Simulation summary

DFT (PBE) run on AlGa₅SbP₅ [Cm, No. 8] finished: Ga₅AlSb₆–Ga₅AlP₆ mixing energy (Cm endmembers as reference) = 39.81 meV/atom